Calculated properties

C<sub>13</sub>H<sub>16</sub>N<sub>2</sub>O<sub>4</sub> in P-1 by r²SCAN+rVV10 -> formation energy relative to the convex hull 232 meV atom⁻¹, crystal binding energy relative to isolated atoms 4.77 eV per atom, ρ 1.41 g cm⁻³